HSE predicts that Ca₃Hf₂ZrO₉ (calcium hafnium zirconium oxide) [Cmmm] has a computed band gap of 5.17 eV.
r²SCAN predicts that CaPbF6 [Fm-3m] (at 8 GPa) (remark: without LO-TO splitting) has a highest zone-center phonon of 675 cm-1.
GGA-PBEsol predicts that In4GaPAs4 [R3m] (+1.5% biaxial strain in the (0001) plane) has an energy relative to the unstrained cell of 4.444 meV/atom and a mean in-plane stress, positive in tension of 1.748 GPa.
r²SCAN predicts that intermetallic GdZn₂Al₂ [I4/mmm] has an elastic constant C13 of 67.46 GPa, an elastic constant C33 of 133.3 GPa, an elastic constant C44 of 68.90 GPa, a largest spin moment on one atom of 7.184 μB, a Poisson's ratio (Hill average) of 0.239 and a longitudinal speed of sound in a polycrystal of 5.116 km/s.
HSE gives BaZn₂AgSi (barium zinc silver silicide) [I4mm] a formation energy of -0.24 eV/atom.
vdW-DF predicts that BaLiCuSi (barium lithium copper silicide) [R3m] has a density of states within about 0.2 eV of the Fermi level of 0.352 states/eV per atom and a mean Fermi velocity of 4.786 10⁵ m/s.
PBEsol+DMFT gives NbP₂Si₂Ta [P4mm] a largest lasting moment of a d shell in the paramagnet of 0.060 μB, a largest instantaneous moment of a d shell of 1.696 μB and a mass enhancement of the quasiparticles of 1.025.
GGA-PBEsol predicts that AgCd₂InS₂Se₂ [Fmm2] has a shear modulus (Hill average) of 15.73 GPa, a Young's modulus (Hill average) of 43.21 GPa, a Poisson's ratio (Hill average) of 0.373, a longitudinal speed of sound in a polycrystal of 3.808 km/s and a transverse speed of sound in a polycrystal of 1.712 km/s.